Task: estimate the DFT (r2SCAN) result for ZnMn2V (P4/mmm, No. 123).
Answer: total magnetic moment per atom 0.94 μB per atom

Task: estimate the DFT (r2SCAN) result for Rh2BiCaO6 (R3, No. 146).
Answer: total magnetic moment per atom 0.07 μB per atom

Task: estimate the r²SCAN+U result for CoCaO3 (P21/m, No. 11).
Answer: total magnetic moment per atom 0.00 μB per atom

Q: What does DFT (r2SCAN) give for PuU3N4 (Cmmm, No. 65)?
A: The total magnetic moment per atom is 0.43 μB per atom.

Task: estimate the r²SCAN+rVV10 result for C10H18CoN2O8 (P21/c).
Answer: total magnetic moment per atom 0.08 μB per atom

Q: What does r²SCAN+rVV10 give for Rb3AgMg2Cl9 (P-3m1)?
A: The total magnetic moment per atom is 0.07 μB per atom.

Task: estimate the DFT (r2SCAN) result for TcPuF7 (P21, No. 4).
Answer: total magnetic moment per atom 0.22 μB per atom

Q: What does r²SCAN+U give for V2MgCuBa2F14 (C2/c, No. 15)?
A: The total magnetic moment per atom is 0.15 μB per atom.

Task: estimate the r²SCAN+rVV10 result for Li3CeY2Te6 (C2/m).
Answer: total magnetic moment per atom 0.08 μB per atom

Task: estimate the DFT (r2SCAN) result for La6Co2Sb (Immm).
Answer: total magnetic moment per atom 0.00 μB per atom

Q: What does DFT (r2SCAN) give for MgCuNa2F6 (P21/c, No. 14)?
A: The total magnetic moment per atom is 0.10 μB per atom.

Task: estimate the DFT (r2SCAN) result for Ce3ON2 (Immm, No. 71).
Answer: total magnetic moment per atom 0.00 μB per atom